r²SCAN+rVV10 with HSE06 band edges predicts that cubic Nb<sub>3</sub>Pt(111) deposited on trigonal BiPO<sub>4</sub>(0001) (remark: this method failed a lab check: a barrier's change between two metals on one substrate) has a p-SBH of 3.75 eV. r²SCAN with HSE06 band edges gives Ta<sub>2</sub>AlC/6H-SiC(0001) (remark: this method failed its lab check) an n-SBH of 0.09 eV and a p-SBH of 2.82 eV. r²SCAN+rVV10 gives Ir(111) in contact with B<sub>2</sub>O<sub>3</sub>(01−11) an equilibrium interfacial distance d<sub>0</sub> of 2.81 angstrom. a dielectric-dependent hybrid with spin–orbit coupling predicts that β-Al0.75Ga1.25O3/β-Al1.5In0.25Ga0.25O3 on β-Ga2O3(001) (remark: this method failed a lab check: barrier for holes) has a valence band offset ΔE<sub>v</sub> (positive if lower in the second layer) of 0.256 eV. r²SCAN with HSE06's opening gives amorphous SiO<sub>2</sub>/predominantly crystalline HfO<sub>2</sub> with an oxide layer of 75% germanium and 25% dysprosium (remark: a learned potential made the glass; 4f levels left out) a theoretical energy gap of the slab of 4.823 eV. DFT (r2SCAN) predicts that Mg3Nb on amorphous SiO2 (remark: a learned potential made the glass) has an effective work function of 3.396 eV and a vacuum work function of the separated metal slab of 3.308 eV. r²SCAN+rVV10 gives Fm-3m Pd(110) on Cmmm Ta5B6(010) a shortest film–substrate distance of 1.91 angstrom. DFT (r2SCAN) predicts that YPt<sub>3</sub>/GaN(10-10) has a specific interfacial energy of 0.86 J m-2.